1. C10H18Cu3N4O16P4 (space group P-1): r2SCAN+rVV10 Curie temp. 12 K, magnetic transition temperature from mean-field theory (MFT) 37 K, θCW -34 K, total magnon bandwidth W_mag 26 meV
2. CsAgUTe3 (space group Cmcm): r2SCAN+rVV10 number of electrons in occupied 5p states per Cs atom 6.0, barycentre of the filled part of the Cs 5p band referenced to the valence band edge Ev -8.48 eV, number of electrons in occupied 4d states per Ag atom 9.8, barycentre of the filled part of the Ag 4d band referenced to the valence band edge Ev -4.14 eV, number of electrons in occupied 6d states per U atom 2.5, number of electrons in occupied 5f states per U atom 3.0
3. BaGe6 (space group Cmcm): DFT-r2SCAN electronic density of states at the Fermi level N(EF) 0.31 per eV per atom
4. CrCoAs2 (space group Pmn2_1): DFT-r2SCAN net spin moment 0.84 μB/atom
5. YCoSi3 (space group I4mm): DFT-r2SCAN Re(ε) at 633 nm 2.0, Im(ε) at 633 nm 28
6. Li4Dy3BiS8 (space group R-3m): DFT-r2SCAN EFG Vzz (Bi) -1.69 ×10²¹ V/m², EFG asymmetry parameter η at the Bi site 0.00, magnitude of the Bi quadrupole coupling constant 17.3 MHz, highest ν_NQR(Bi) 2.88 MHz
7. ZrRuZn4 (space group F-43m): DFT-r2SCAN average Zr Bader charge 1.59 e, average Ru Bader charge -0.84 e, average Zn Bader charge -0.19 e
8. K2CeErSe4 (space group P2/m): r2SCAN+rVV10 shifted to the HSE06 gap index of refraction at 589 nm for light polarized perpendicular to the ab-plane 2.08, refractive index along the b axis at 589 nm 2.21, na(589 nm) 2.21
9. monoclinic rubidium bichromate (space group P2_1/c): DFT-r2SCAN E_above_hull 0.0 meV/atom, E_coh 4.61 eV/atom, mass density 3.22 g/cm3 [measured: density 3.2 g/cm³ (monoclinic)]
10. Pd2GaTe3 (space group P-3m1): r2SCAN+rVV10 EFG Vzz (Ga) 0.02 ×10²¹ V/m², EFG Vzz (Te) -5.15 ×10²¹ V/m², EFG asymmetry parameter η at the Te site 0.18
11. ZrMn4B2 (space group Cmmm): DFT-r2SCAN worst-axis ρ0λ 64.9 ×10⁻¹⁶ Ω m²
12. MgIn2S4 (space group P4122): DFT-r2SCAN average Mg Bader charge 1.70 e, average In Bader charge 1.43 e, average S Bader charge -1.14 e
13. Ca2Pt3Sb (space group R-3m): DFT-r2SCAN EFG Vzz (Ca) -0.65 ×10²¹ V/m², EFG asymmetry parameter η at the Ca site 0.00, magnitude of the Ca quadrupole coupling constant 0.645 MHz, highest ν_NQR(Ca) 0.138 MHz, EFG Vzz (Sb) 10.8 ×10²¹ V/m², EFG asymmetry parameter η at the Sb site 0.00
14. austinite (calcium zinc arsenate hydroxide): r2SCAN+SOC r2SCAN gap with SOC 3.50 eV
15. Sc2RhGa2 (space group C2/m): DFT-r2SCAN number of electrons in occupied 3d states per Sc atom 1.7, EF-referenced center of mass of the occupied Sc 3d partial DOS -1.77 eV, number of electrons in occupied 4d states per Rh atom 8.4, EF-referenced center of mass of the occupied Rh 4d partial DOS -2.69 eV, number of electrons in occupied 4s states per Ga atom 1.2, EF-referenced center of mass of the occupied Ga 4s partial DOS -6.63 eV
16. CdMnCl6 (space group R-3m): r2SCAN+U+rVV10 E_above_hull 130 meV/atom, mass density 2.28 g/cm3